Sc-Mg-Rh compound Sc5MgRh6 [Immm] by r2SCAN -> average Bader charge of Sc 1.57 e, average Bader charge of Mg 1.57 e, average Bader charge of Rh -1.57 e
Mg-Rh-Cu-Ag compound MgRhCuAg [F-43m] by r2SCAN -> average Bader charge of Mg 1.59 e, average Bader charge of Rh -1.02 e, average Bader charge of Cu -0.01 e, average Bader charge of Ag -0.56 e
Cs3IBr [P21/m] by r2SCAN+rVV10 -> average Bader charge of Cs 0.65 e, average Bader charge of I -0.84 e, average Bader charge of Br -0.88 e
Co-Rh compound Co2Rh [C2/m] by r2SCAN -> average Bader charge of Co 0.18 e, average Bader charge of Rh -0.36 e
lanthanum palladium germanide (La3Pd2Ge4) [C2/m] by r2SCAN -> average Bader charge of La 1.59 e, average Bader charge of Pd -0.94 e, average Bader charge of Ge -0.72 e
La-Pd-Sn compound LaPd2Sn2 [P21/m] by r2SCAN -> average Bader charge of La 1.60 e, average Bader charge of Pd -0.93 e, average Bader charge of Sn 0.13 e
C6H5NO7PbS [P-1] by r2SCAN+rVV10 -> average Bader charge of N 0.29 e, average Bader charge of H 0.33 e, average Bader charge of Pb 1.55 e, average Bader charge of C 0.15 e, average Bader charge of O -1.11 e, average Bader charge of S 3.37 e
cesium sodium mercury fluoride (CsNaHgF6) [P312] by r2SCAN -> average Bader charge of Cs 0.96 e, average Bader charge of Na 0.91 e, average Bader charge of Hg 1.80 e, average Bader charge of F -0.61 e
potassium scandium fluoride (KSc2F7) [Cmmm] by r2SCAN -> average Bader charge of K 0.92 e, average Bader charge of Sc 2.27 e, average Bader charge of F -0.78 e
yttrium platinum boride (Y2Pt5B) [Cm] by r2SCAN -> average Bader charge of Y 1.86 e, average Bader charge of Pt -0.84 e, average Bader charge of B 0.46 e
HfVI6 [P-31m] by r2SCAN+U+rVV10 -> average Bader charge of Hf 2.05 e, average Bader charge of V 1.22 e, average Bader charge of I -0.54 e
cubic perovskite rubidium lead trichloride by r2SCAN+rVV10 -> average Bader charge of Rb 0.92 e, average Bader charge of Pb 1.32 e, average Bader charge of Cl -0.75 e
IrPd2Al8 [C2/m] by r2SCAN -> average Bader charge of Ir -5.17 e, average Bader charge of Pd -2.82 e, average Bader charge of Al 1.35 e
potassium lithium protactinium telluride (KLiPaTe3) [Cmcm] by r2SCAN+rVV10 -> average Bader charge of K 0.82 e, average Bader charge of Li 0.86 e, average Bader charge of Pa 1.91 e, average Bader charge of Te -1.20 e
CaY2Mg [P4mm] by r2SCAN -> average Bader charge of Ca 1.13 e, average Bader charge of Mg -1.12 e
calcium platinum copper arsenide (Ca3Pt3CuAs4) [Pmmm] by r2SCAN -> average Bader charge of Ca 1.46 e, average Bader charge of Pt -0.90 e, average Bader charge of Cu 0.24 e, average Bader charge of As -0.48 e
CoFe(PO4)2 [P1] by r2SCAN+U -> average Bader charge of Co 1.83 e, average Bader charge of Fe 2.05 e, average Bader charge of P 3.90 e, average Bader charge of O -1.46 e
Cs2Am(AsO4)2 [I41/amd] by r2SCAN -> average Bader charge of Cs 0.89 e, average Bader charge of Am 2.55 e, average Bader charge of As 2.80 e, average Bader charge of O -1.24 e
francium thallium sulfide (FrTlS) [Pnma] by r2SCAN+rVV10 -> average Bader charge of Fr 0.77 e, average Bader charge of Tl 0.35 e, average Bader charge of S -1.12 e
francium mercury arsenide (Fr4HgAs2) [R-3m] by r2SCAN+rVV10 -> average Bader charge of Fr 0.69 e, average Bader charge of Hg -0.35 e, average Bader charge of As -1.20 e
scandium zinc gallium germanide (ScZnGaGe) [Pmmm] by r2SCAN -> average Bader charge of Sc 1.44 e, average Bader charge of Zn -0.16 e, average Bader charge of Ga -0.39 e, average Bader charge of Ge -0.89 e
Sc5Zr3 [Cmmm] by r2SCAN -> average Bader charge of Sc 0.91 e, average Bader charge of Zr -1.52 e
cesium neptunium niobium oxide (CsNpNbO6) [Imma] by r2SCAN+U -> average Bader charge of Cs 0.92 e, average Bader charge of Np 2.89 e, average Bader charge of Nb 2.92 e, average Bader charge of O -1.12 e
zirconium vanadium zinc carbide (Zr4V2Zn3C3) [C2/c] by r2SCAN -> average Bader charge of Zr 1.63 e, average Bader charge of V 1.19 e, average Bader charge of Zn -0.93 e, average Bader charge of C -2.04 e